Simulation summary

At the RPBE//rev-vdW-DF2 level, the reaction Ru(Me-amd)(CO)2* → Ru(CO)2* + Me-amd* on Al-terminated RuAl(100) (Me-amd: N,N'-dimethylacetamidinate) (remark: no saddle, as the path falls straight to the products; the top lies below the separated reactants or products) shows a maximum energy along the proposed reaction path, relative to the adsorbed reactant of -0.50 eV.
At the rev-vdW-DF2 level, the elementary step NHCHCHN* → NCHCHN* + H* at the Al/Ni-terminated (110) surface of NiAl (remark: not checked against measurements) shows a ΔE_r (each adsorbed species calculated separately) of -0.09 eV.
At the r2SCAN meta-GGA level, a Zn atom (neighbours O at 1.93, 1.95, 1.97 and 2.07 Å; nearest metal Zn at 2.77 Å; 2.82 Å from the defect) at an O vacancy (charge +1; the missing O was bonded to 1 Ga and 2 Zn; nearest metals Zn at 1.7 Å, Zn at 1.8 Å, Ga at 2.5 Å, Zn at 2.7 Å and Zn at 2.8 Å) in amorphous Ga-Zn oxide (Ga:Zn = 1:5) (remark: a learned potential made the glass; this form is never the stable one in HSE06) shows a local s spin magnetization inside the PAW sphere of -0.003 electrons, a p spin population ρ_p inside the atom's PAW sphere of -0.002 electrons and an on-site d spin population (PAW sphere) of 0.010 electrons.
According to PBEsol at r2SCAN's lattice, the (S(C)–N(C)) defect complex in C (carbon) [Fd-3m, #227] (charge +1, C3v symmetry, atom: the defect's N, with 3 C as neighbours) has an Einstein frequency along the stiffest axis (all other atoms fixed) of 1018 cm^-1.
According to ωB97M-V//ωB97X-D3(BJ), the metathesis reaction SiH₃N(CH₃)₂ + AlI₃ → SiH₂IN(CH₃)₂ + AlHI₂ in the gas phase (remark: not checked against measurements; the saddle lies below the separated products) has an enthalpy barrier at 298 K with respect to the free reactants on the singlet potential energy surface of 25.7 kJ mol⁻¹.
At the rev-vdW-DF2 level, the surface reaction Ta(C₂H₅)I₄_ads + H_ads → TaI₄_ads + C₂H₆_ads on Al-terminated Al₃Ta(110) (remark: this method puts whole depositions too far uphill) shows a ΔE_r (each adsorbed species calculated separately) of -1.61 eV.
According to DFT (PBEsol), polar orthorhombic (space group No. 29) HfO₂ co-substituted with Gd (3.12% of cation sites) and Sc (3.12% of cation sites) plus compensating O-site vacancies (1.56% of O sites) (at zero stress, single quasirandom Hf₃₀GdScO₆₃ supercell without domain walls, tensor axes: 1 long axis, 3 along P (P = 0 in fluorite)) (remark: not checked against measurements) has a piezoelectric coefficient d33 of -1.9 pm/V, a piezoelectric coefficient d31 of -2.3 pm/V, a piezoelectric coefficient d32 of -1.7 pm/V, a piezoelectric coefficient d15 of -2.3 pm/V, a piezoelectric coefficient d24 of 8.0 pm/V and an effective thin-film piezoelectric constant d33,f, clamped in plane, along c of -3.25 pm/V.
According to non-spin-polarized r2SCAN+rVV10//rev-vdW-DF2, the reaction CH2C* → CHC* + H* on W(110) (remark: the same calculation in rev-vdW-DF2 missed its lab check; these minima needn't be the lowest) has a forward E_b with the local minimum just ahead of the TS on the path as initial state of 0.111 eV and a barrier of the reverse reaction from the nearest minimum on the product side of the transition state of 1.366 eV.
At the r2SCAN+rVV10 level, the reaction O-H* + GeH4 → O-GeH3* + H2 on amorphous Al2O3 with 7.2 OH per nm² (1.11 nm² cell) (remark: this method missed its lab check on barriers; a higher saddle may lie on the way; a lower path may exist; includes a surface proton's move; one patch of a glass that a learned potential made; other bonds change too; the slab has a lower form) shows a barrier height measured from the adsorbed state of 1.67 eV.
At the HSE06 hybrid DFT level, Al/Nb co-substituted Pca2₁ HfO₂ (Al on 6.25% of cation sites, Nb on 6.25% of cation sites) (no applied stress, one SQS realization with cell contents Hf₂₈Al₂Nb₂O₆₄) (remark: not checked against measurements) shows a calculated band gap (counting any defect levels) of 4.8 eV.
According to HSE06 on r2SCAN geometries, lanthanum interstitial in amorphous SiOCN with 11% hydrogen (charge state q = +1, arithmetic mean over cells) (remark: not checked against measurements; the glass is a bond-switching model; a lower path may be missing) has a ΔE‡ for 10 Å migration from the lowest-energy site of 3.91 eV.
At the r2SCAN meta-GGA level, an In atom (bonded to 4 O; to 5 O without the defect; 2.59 Å from the defect) at interstitial H (charge -1; as a hydroxyl; nearest metals Zn at 2.5 Å, Zn at 2.5 Å, Zn at 2.6 Å, In at 2.6 Å and In at 2.6 Å) in amorphous indium zinc oxide with an atomic In:Zn ratio of 1:1 (remark: such values missed their lab check, which had only other elements; a learned potential made the glass; metals trap two of the electrons, and in HSE06 such forms are almost never as stable as charge +1; the sign means little, as η is near 1) shows a ¹¹⁵In C_Q of -136 MHz and an asymmetry parameter η of the electric field gradient tensor of 0.96.
At the PBE0-D3(BJ) level, the gas-phase reaction Bi(NMe2)3 + H2O → Bi(NMe2)2(OH) + HNMe2 (remark: not checked against measurements) shows a ΔH_298K for the reaction of -24.5 kJ mol⁻¹ and a reaction entropy at 298 K and 1 bar of 33 J/(mol K).
According to DD-r2SCAN, interstitial H in monoclinic HfO2 [P21/c] (net spin 0 μB at charge +1 and 1 μB at charge 0, in a metastable form at charge 0) (remark: one charge is never the lowest (negative U)) has a (+/0) charge transition level above the VBM of 5.99 eV and a (+/0) charge transition level below the CBM of 0.59 eV.
At the r2SCAN meta-GGA level, a Zn atom (neighbours O at 1.86, 1.87 and 1.92 Å; nearest metal Zn at 3.08 Å; 2.21 Å from the defect) at an O vacancy (charge +2; the missing O was bonded to 1 In, 1 Ga and 1 Zn; nearest metals In at 2.1 Å, Zn at 2.2 Å, Ga at 2.4 Å, Zn at 2.9 Å and Zn at 3.0 Å) in amorphous InGaZnO₄ (remark: not checked against measurements; a learned potential made the glass; without the cell's charged background, about 0.2 eV higher per unit of positive charge; with the core hole its sign may differ) shows an initial-state zinc 1s core-electron binding energy minus its mean value in the film without defects of 0.81 eV and an initial-state ΔBE(Zn 1s) vs. the same atom without the defect of 0.78 eV.
At the r2SCAN+rVV10 level, the reaction Si2H6 → SiH2(SiH3)* + H* (opening one of the surface's Si-O bonds) on dried amorphous SiO2, with strained, exposed Si and 1.4 free OH per nm² (1.45 nm² cell) (remark: this method missed its lab check on barriers; one patch of a glass that a learned potential made; the slab has a lower form) shows an energy of the transition state with respect to the separated reactants of -0.16 eV.
At the harmonic transition-state theory on optB88-vdW//rev-vdW-DF2 level, dissociation of adsorbed SiF₂I₂ into SiFI₂* and F* on Si-terminated CoSi₂(111) (remark: the same calculation in rev-vdW-DF2 missed its lab check on barriers; the path may rise further; only an estimate, as no saddle converged) shows a log10 k_fwd (s⁻¹) at 200 °C of 1.7, a log10 k_fwd (s⁻¹) at 300 °C of 3.6, a log10 k_fwd (s⁻¹) at 400 °C of 4.9, a log10(k_rev/s⁻¹) at 300 °C, per site at unit coverages of -1.3 and a log10 of the reactive sticking coefficient at 300 °C of -8.7.
At the HSEsol level, Sc(In) in cubic indium(III) oxide (most stable configuration of each charge state) (remark: not checked against measurements) shows a ΔV_rel (q = +1, E_F = E_V) of -0.8 Å3 and a relaxation volume for q = +1, E_F at the CBM of 4.8 Å3.
At the r2SCAN+rVV10 level, a surface Ta atom (bonded to H and 10 Ta; level with the adsorbate-free surface's top heavy atom; one of 2 alike) beside reacted EtOH (split into C2H5O (on Ta) and H (on Ta)) on Ta(110) (clean surface) (surface concentration Γ = 0.81 nm⁻²) (remark: other products may be lower) shows a bond length d(Ta-H) of 2.04 Å, a d_min(Ta–Ta) of 2.78 Å and a length of the longest tantalum–tantalum bond of 3.33 Å.
According to r2SCAN+rVV10, m-phase HfO₂ (P21/c) with a cerium content of 6.25% of all cations (Hf₃₀Ce₂O₆₄ SQS supercell, one configuration, matched to the polar phase's (001) plane at 0% biaxial strain, own lowest-energy orientation) (remark: not checked against measurements) has a ⟨ε^S⟩, static relative permittivity of 18.2, an ε_⊥ at constant strain (long axis ∥ film normal, twofold axis in the film plane) of 15.5, an ε_∞ (mean) of 4.74, a lowest principal static κ at fixed strain of 15.2, an intermediate principal component of the static permittivity tensor (clamped) of 19.3 and a largest principal static dielectric constant at fixed strain of 20.2.
According to RPBE, an ordered alloy with Be substituting for 1 of 8 Ga atoms in GaN (gallium(III) nitride) [P6₃mc, #186] (wurtzite, charge-neutral Ga₇BeN₈ supercell, space group P3m1, uniaxial tension along [0001], other stress components relaxed) has a tensile stress (true) at 8.4% extension of 20.4 GPa.
According to PBE0-D3(BJ)//ωB97X-D3(BJ), the gas-phase dissociative electron attachment e⁻ + GeCl3(OEt) → GeCl3⁻ + OEt (remark: not checked against measurements; a structure keeps a stray imaginary mode) has a thermodynamic threshold (T = 0 K) of -0.34 eV.
At the DFT-LDA level, tetragonal (P42/nmc) HfO₂ co-doped with Al on 12.5% and Ce on 6.25% of the cation sites, with compensating vacancies on 3.12% of the O sites (no applied stress, one SQS realization with cell contents Hf₂₆Al₄Ce₂O₆₂) (remark: the same calculation in r2SCAN+rVV10 missed its lab check; the tetragonal cell is distorted, and is tetragonal only on average) shows a ⟨ε^S⟩, static relative permittivity of 25.5, a lowest principal static κ at fixed strain of 20.2, an intermediate principal component of the static permittivity tensor (clamped) of 26.4 and a largest principal static dielectric constant at fixed strain of 29.8.
At the r2SCAN-D4//ωB97X-D3(BJ) level, the gas-phase dissociative electron attachment e⁻ + LaHEt2 → LaEt2 + H⁻ (remark: not checked against measurements) shows a thermodynamic threshold (T = 0 K) of 2.22 eV.
At the r2SCAN+rVV10 level, the reaction Hf(NEtMe)4 → C12H31HfN4* + H* (by C-H scission; Hf(NEtMe)4 = tetrakis(ethylmethylamido)hafnium) at a full inhibitor layer of ethanol (bound by EtOH → C2H5O* + ½ H2; 4.7 per nm²) on bare Cu(111) slab (supercell area of 1.48 nm²) (remark: not checked against measurements; the inhibitors move aside, over an unknown barrier) shows a reaction energy to the adsorbed products, relative to the separated reactants of 0.23 eV.
At the transition-state theory on rev-vdW-DF2//r2SCAN+rVV10 level, the reaction Mo(CO)6 → Mo(CO)5* + CO at a full inhibitor layer of butyltrihydroxysilane (bound by Si(nBu)(OH)3 + NH2* → SiC4H11O3* + NH3; 3.4 per nm²) on a-Si₃N₄ with 4.3 NH₂/nm² and 4.3 NH/nm² (supercell area 1.16 nm², p_gas = 10 Pa) (remark: not checked against measurements; from a constrained structure, not a true saddle; its edge-sharing tetrahedra may be unusually reactive; one patch of a glass that a learned potential made; the final products' energy is unknown; the slab has a lower form; with estimated vibrations) shows a log10 of the site-normalized net reaction rate in s⁻¹ at 150 °C, with competing channels neglected of -49.6, a log10 of the site-normalized net reaction rate in s⁻¹ at 250 °C, with competing channels neglected of -40.2 and a log10 of the site-normalized net reaction rate in s⁻¹ at 350 °C, with competing channels neglected of -33.8.
According to r2SCAN+rVV10, wurtzite GaN with La on 16.7% of the cation sites ((0001) film at -1% biaxial strain, one quasi-random Ga40La8N48 cell) (remark: not checked against measurements) has a static dielectric tensor component ε_11 = ε_22 at constant strain (3 ∥ c) of 12.52 and a low-frequency dielectric constant for E ∥ c, clamped cell of 14.27.
At the one-shot HSE06 on r2SCAN+rVV10 orbitals and geometries level, a free-standing (100) film of 8 cation layers cut from rock salt (Fm-3m) MgO (2×2 cell, with 1 × (O added as a peroxide) on each face per 35 Å² cell) (remark: not checked against measurements; the k-mesh can miss a band edge) shows a χ (bulk CBM, two-surface average) of 0.65 eV.
According to ωB97X-D3(BJ), BBr₃ + N₂H₄ → BBr₂NHNH₂ + HBr (gas-phase protonolysis) has an internuclear separation of the reacting B–Br bond in the first reactant of 1.89 Å, a B–Br Mayer bond order in the first reactant (reacting bond) of 1.38, a B partial charge in the first reactant (Hirshfeld scheme) of 0.09 e, an internuclear distance of the reacting H–N bond in the second reactant of 1.02 Å and a Mayer bond order (MBO) of the reactive H–N bond in the second reactant of 0.99.
At the a collision-limit estimate on CCSD(T)//PBE0-D3(BJ) level, the gas-phase reaction Ga(acnac) → Ga + acnac (acnac: 4-methylamino-3-penten-2-onato) (remark: not checked against measurements) shows a log10 k_∞ (s⁻¹), upper bound, 200 °C of -26.4, a log10 k_∞ (s⁻¹), upper bound, 300 °C of -18.8 and a log10 k_∞ (s⁻¹), upper bound, 400 °C of -13.4.
According to r2SCAN+rVV10, a (001) superlattice of rutile TiO2 and HfO2 (2 and 1 cation planes in turn, stress-free, space group P21/c) (remark: not checked against measurements; the rutile cell can't hold a distortion that may lower it; functionals give different space groups) has an O-projected weight of the valence band edge of 0.99 and a titanium character of the conduction-band-edge states of 0.94.
At the HSE06 on r2SCAN geometries level, a hydroxyl's H at interstitial H (charge +1) in amorphous In-Ga-Zn oxide (In:Ga:Zn = 2:1:1) (remark: such values missed their lab check, which had only other elements; a learned potential made the glass; some sites aren't minima in HSE06; some sites include a lasting rearrangement of the glass) shows a size of the quadrupole coupling C_Q of ²H (mean over the 4 sites where its O is bonded to 1 In, 1 Ga and 1 Zn) of 0.165 MHz.